Q: What does r²SCAN give for Sc3RhPt2 in Cmmm?
A: The unscreened Drude plasma frequency ħω_p is 6.33 eV, the lowest of the three principal unscreened plasma energies is 6.21 eV, the lowest-energy plasmon is 11.54 eV, the plasmonic FOM (−Re ε/Im ε) at 633 nm is 0.91, the solar absorptance αs (opaque) is 36 % and the visible light transmission (VLT) through a 10 nm film is 56 %.

Task: estimate the r²SCAN result for MgPtAl5 in P4/mmm.
Answer: unscreened Drude plasma frequency ħω_p 6.23 eV, lowest of the three principal unscreened plasma energies 5.89 eV, lowest-energy plasmon 16.03 eV, plasmonic FOM (−Re ε/Im ε) at 633 nm 0.59, solar absorptance αs (opaque) 27 % and visible light transmission (VLT) through a 10 nm film 14 %

Q: What does r²SCAN give for ZrRh4Sn6 in I-42m?
A: The unscreened Drude plasma frequency ħω_p is 2.73 eV, the lowest of the three principal unscreened plasma energies is 2.43 eV, the lowest-energy plasmon is 14.56 eV, the solar absorptance αs (opaque) is 50 %, the visible light transmission (VLT) through a 10 nm film is 22 % and the hyperbolic bandwidth is 0.00 eV.

Q: What does r²SCAN give for SrPt2Sb2 in C2/m?
A: The unscreened Drude plasma frequency ħω_p is 4.58 eV, the lowest of the three principal unscreened plasma energies is 4.47 eV, the lowest-energy plasmon is 12.90 eV, the solar absorptance αs (opaque) is 47 %, the visible light transmission (VLT) through a 10 nm film is 32 % and the hyperbolic bandwidth is 0.00 eV.